Calculated properties

Calculations on the gas-phase abstraction Rh(Me-amd)(CO)2 + OH → Rh(CH3NC(CH2)NCH3)(CO)2 + H2O (Me-amd: N,N'-dimethylacetamidinate) with ωB97M-V//ωB97X-D3(BJ) (remark: this method missed its lab check on activation energies) yield an enthalpy of activation at 298 K (doublet pathway, from separated reactants) of -34.7 kJ/mol.
Calculations on the reaction Ru(C6H6)(chd)* + O* → Ru(cyclo[CH2CHCHCHCHCH])(C6H6)* + OH* on Ru(10-15) (chd: 1,3-cyclohexadiene) with rev-vdW-DF2 (remark: this method puts whole depositions too far uphill) yield an energy change of the surface reaction, each species adsorbed on its own of -1.68 eV.
With rev-vdW-DF2, we obtain for C_B in free-standing monolayer h-BN (remark: the conduction band edge is a weakly bound state; such values missed their lab check) a donor level (+/0) below Ec of 2.12 eV.
Calculations on an O atom (bonded to 1 In, 1 Ga and 1 Zn; 3.94 Å from the defect) at an O vacancy holding two H (charge +2; as one H on metal and a hydroxyl; the missing O was bonded to 2 In, 1 Ga and 1 Zn; nearest metals Zn at 2.0 Å, Ga at 2.1 Å, In at 2.6 Å, In at 2.7 Å and Ga at 3.3 Å) in reduced-density amorphous InGaZnO4 (ρ = 4.75 g cm⁻³) with r²SCAN (remark: such values missed their lab check; a learned potential made the glass) yield a NQCC C_Q for ¹⁷O of 5.62 MHz and a η (EFG) of 0.46.
With PBE0-D3(BJ), we obtain for gaseous TiF2(OH)2 a Ti-F bond length (central atom to ligand) of 1.761 Å, a Ti-O bond length (central atom to ligand) of 1.775 Å, an intrinsic atomic orbital charge on the central Ti of 1.68 e and a central-atom Ti charge from Bader charge analysis of 2.42 e.
Calculations on interstitial N at the metastable form of the coincidence interface of tetragonal MoSi2(110) with O-terminated α-quartz SiO2(0001) (lowest-energy interstitial position, area per solute 1.59 nm², commensurate at 9:7 surface cells, twist angle of 19°, in-plane strains of 4.4% and 4% in SiO2) with r²SCAN (remark: not checked against measurements; an idealized interface, with no sites tried inside the SiO2; the partner has distorted; the clean interface may be only metastable; may not be fully relaxed; the host has moments that may be an artifact) yield an energy of the segregated solute minus that of the solute at an interstitial site in bulk MoSi2 of -4.50 eV.
With rev-vdW-DF2, we obtain for a parallel bilayer of HfS2 on H-MoTe2 midway between AbA BcA and AbA CaB stacking (stacking sequence read from the bottom up, capital letters denote anions, lattice-matched by strain) (remark: not checked against measurements; rough, as the gap is nearly or fully closed) an electrostatic potential jump from the vacuum below to the vacuum above of -291.1 mV.
With HSE06-D3(BJ)//r²SCAN+rVV10, we obtain for the reaction Zr* + 4 F* + 2 Sn(acac)2(g) → Zr vacancy + ZrF2(acac)2(g) + 2 SnF(acac)(g) at a top Zr atom (originally bonded to 6 F) on ZrF4(-111) in the β phase (1.80 nm² surface cell) (remark: r2SCAN+rVV10 missed its lab check on which materials etch) an overall reaction energy per removed atom of 1.54 eV.
With HSE06, we obtain for interstitial Ti in monoclinic HfO2 (P21/c) (in its lowest form at each charge) (remark: the spin is unsure; not checked against measurements) a shift of the defect formation energy on -1.5% hydrostatic volume change, q = +2, Fermi level pinned at the valence band maximum of 116 meV, a shift of the defect formation energy on +1.5% hydrostatic volume change, q = +2, Fermi level pinned at the valence band maximum of -149 meV, a strain-induced shift in formation energy under -2% in-plane biaxial strain on (001), q = +2, EF = E_VBM of 174 meV, a strain-induced shift in formation energy under +2% in-plane biaxial strain on (001), q = +2, EF = E_VBM of -279 meV, a ΔEf (q = +2, EF = E_VBM) at -1% strain under uniaxial stress along [100] of -58 meV and a ΔEf (q = +2, EF = E_VBM) at +1% strain under uniaxial stress along [100] of 45 meV.
With scalar-relativistic MP2, we obtain for a free pair of neutral sulfur and cobalt atoms (lowest state found, classical two-body scattering using the repulsive portion of V(R), COM collision energy) (remark: not checked against measurements; less sure, as one determinant describes the pair poorly; far from CCSD(T), as second order isn't enough) an elastic momentum-transfer cross section Qm at 3000 eV of 0.427 Å².
Calculations on an M-phase (P21/c) ZrO2 (111) film with 2 layers of metal ions and vacuum on both sides (4 H2O adsorbed on each surface per 49 Å² cell) with r²SCAN+rVV10 (remark: not checked against measurements) yield a mean bond length in cation plane 1 from each surface, averaged over both sides of 2.142 Å.
Calculations on [Ag(NH2OH)2(H2O)]+ in water (T-shaped, singlet, ligand bound by 2 amine N, protonated at O on N ×2; ligand, in any protonation state: hydroxylamine) with B3LYP-D4/C-PCM with no outer waters yield a r(O–H) for the most positive H of 0.972 Å, a zero-point energy of 290.5 kJ/mol and a coordination number of silver of 3.
Calculations on an As dangling bond (backed by three Ga) near the interface of HfO2 on GaAs(110) (1.2 Å into the GaAs from interface 2, the lower (110) face of GaAs against HfO2, total charge 0, reaction: As• + H2 → As-H + H) with HISS (remark: one path at one site in one model; the dangling bond's spin starts on another atom; the released atom ends up bonded, not free; not checked against measurements) yield an Ea,fwd of 0.93 eV, a reverse reaction barrier of 1.08 eV and a reaction energy of -0.15 eV.
With harmonic transition-state theory on rev-vdW-DF2, we obtain for the reaction (CH3)3CNH2* → (CH3)3CNH* + H* on Si-terminated hexagonal MoSi2(10-11) (remark: this method missed its lab check on barriers) a log10(kf/s⁻¹) at 200 °C of 6.4, a log10(kf/s⁻¹) at 300 °C of 7.5, a log10(kf/s⁻¹) at 400 °C of 8.3, a log₁₀(k_−1/s⁻¹), reverse step, per site with θ = 1 for each reacting adsorbate, T = 300 °C of 1.9 and a common logarithm of the reaction probability per molecule striking the surface from the gas at 300 °C of -0.3.
With harmonic transition-state theory on rev-vdW-DF2, we obtain for the reaction HI* → H* + I* on Al-terminated θ-CuAl2(001) precovered with 13.7 O per nm² (surface cell area 1.46 nm²) (remark: this method missed its lab check on clean surfaces' barriers; the surface itself rearranges; the layer rearranges into a lower form than its reference; an adsorbed state may be short-lived; the layer has a lower arrangement that the search missed; the barrier may be far too high, as the path may not begin at the reactant's lowest pose; the saddle has no imaginary mode on a rigid slab; counts from the reactant's rearranged layer; the top may be too high, as its layer is in a higher form than the reactant's; may include a further rebuilding of the surface; the saddle is mainly another motion than the bond's breaking) a log10(kf/s⁻¹) at 200 °C of 2.2, a log10(kf/s⁻¹) at 300 °C of 3.9 and a log10(kf/s⁻¹) at 400 °C of 5.1.
With PBE0-D3(BJ)//ωB97X-D3(BJ), we obtain for the gas-phase dissociation RuF3(NH2) → RuF2(NH2) + F (remark: not checked against measurements; a ground state's spin is unsure) a D_0 of 3.58 eV.